Within r2SCAN+rVV10, triclinic (HCl)2(Br2) in P-1 is found to have an electron DOS effective mass of 7.7 m_e, a 300 K effective density of conduction-band states N_C of 5.3e+20 cm⁻³, an E_CB2 − E_CB1 of 2.92 eV, an effective mass of a hole (m*_h) of 5.3 m_e, a density of states effective mass of holes of 9.2 m_e and a hole effective density of states (Nv) at 300 K of 7.1e+20 cm⁻³.

Within r2SCAN+rVV10, monoclinic Ba2P7Cl in P2_1/m is found to have a linear pressure coefficient of E_g of -111 meV/GPa, a calculated derivative of the band gap with respect to ln V of 3.74 eV, a calculated logarithmic volume derivative of the minimum direct bandgap of 3.39 eV and an inverse volume compressibility of 33.8 GPa.